[rev-vdW-DF2] solid Ga(CH2SiMe3)3 (CH2SiMe3 has SMILES C[Si](C)(C)[CH2-]), molecular crystal, space group P-1, 2 formula units per primitive cell, hypothetical packing copied from the In analogue (remark: this method missed its lab check on differences between like compounds; this functional's sublimation energies depend on the pseudopotentials): static sublimation energy (no vibrations) = 109.2 kJ/mol, sublimation enthalpy at 298 K (estimated as the static energy minus 2RT) = 104.3 kJ/mol, energy to separate the crystal into unrelaxed molecules = 136.8 kJ/mol, energy change of a free molecule on relaxing from its shape in the crystal = -27.5 kJ/mol
[r2SCAN+rVV10//rev-vdW-DF2] solid Ru(C11H19Si)2 (C11H19Si has SMILES CC(C)(C)[Si](C)(C)[c-]1cccc1), molecular crystal, space group Pbcn, 4 formula units per primitive cell, hypothetical packing copied from the Fe analogue (remark: the same calculation in rev-vdW-DF2 missed its lab check on differences between like compounds): static sublimation energy (no vibrations) = 138.6 kJ/mol, sublimation enthalpy at 298 K (estimated as the static energy minus 2RT) = 133.7 kJ/mol
[rev-vdW-DF2] solid Zr(C12H26N2O2)(OiPr)2 (C12H26N2O2 has SMILES CN(CCN(C)CC(C)(C)[O-])CC(C)(C)[O-]), hypothetical molecular crystal, P-1, primitive cell containing 2 f.u., structure prototype: the Ti analog (remark: this method missed its lab check on differences between like compounds; this functional's sublimation energies depend on the pseudopotentials): static sublimation energy (no vibrations) = 121.4 kJ/mol, sublimation enthalpy at 298 K (estimated as the static energy minus 2RT) = 116.4 kJ/mol, energy to separate the crystal into unrelaxed molecules = 128.4 kJ/mol, energy change of a free molecule on relaxing from its shape in the crystal = -7.0 kJ/mol
[rev-vdW-DF2] sublimation Al2(mmp)2Cl4(s) → Al2(mmp)2Cl4(g), hypothetical molecular crystal, P21/c, primitive cell containing 2 f.u., structure prototype: the Ga analog (remark: this method missed its lab check on differences between like compounds; this functional's sublimation energies depend on the pseudopotentials): static sublimation energy (no vibrations) = 150.4 kJ/mol, sublimation enthalpy at 298 K (estimated as the static energy minus 2RT) = 145.5 kJ/mol, energy to separate the crystal into unrelaxed molecules = 154.4 kJ/mol, energy change of a free molecule on relaxing from its shape in the crystal = -4.0 kJ/mol
[r2SCAN+rVV10//rev-vdW-DF2] crystalline Ga(C2H7N)H3 (C2H7N SMILES: CNC), 4 formula units per primitive cell of the C2/c molecular crystal (remark: the same calculation in rev-vdW-DF2 missed its lab check on differences between like compounds): static sublimation energy (no vibrations) = 77.0 kJ/mol, sublimation enthalpy at 298 K = 72.3 kJ/mol
[rev-vdW-DF2] sublimation 1/2 In2(C5H9O2)2(Et)4(s) → InC9H19O2(g) (C5H9O2 has SMILES [O-]CC1CCCO1), hypothetical molecular crystal, P21/c, primitive cell containing 4 f.u., structure prototype: the Al analog (remark: this method missed its lab check on differences between like compounds; this functional's sublimation energies depend on the pseudopotentials): static sublimation energy (no vibrations) = 142.7 kJ/mol, sublimation enthalpy at 298 K (estimated as the static energy minus 2RT) = 137.7 kJ/mol
[PBE0-D4//rev-vdW-DF2] solid Zr(C11H19O4)2(NEt2)2 (C11H19O4 has SMILES CC(C)(C)OC(=O)C=C([O-])OC(C)(C)C), molecular crystal, P-1, Z = 4 per primitive cell, hypothetical packing taken from the Hf analogue, ordered model of a disordered structure (remark: the same calculation in rev-vdW-DF2 missed its lab check on differences between like compounds): static sublimation energy (no vibrations) = 140.4 kJ/mol, sublimation enthalpy at 298 K (estimated as the static energy minus 2RT) = 135.5 kJ/mol, D4 dispersion part of the static sublimation energy = 159.7 kJ/mol
[r2SCAN-D4//rev-vdW-DF2] sublimation 1/2 Ga2(C2H7N2)2(Me)4(s) → GaC4H13N2(g) (C2H7N2 has SMILES CN(C)[NH-]), molecular crystal in the P-1 structure, primitive cell of 1 formula unit (remark: the same calculation in rev-vdW-DF2 missed its lab check on differences between like compounds): static sublimation energy (no vibrations) = 145.3 kJ/mol, sublimation enthalpy at 298 K = 137.6 kJ/mol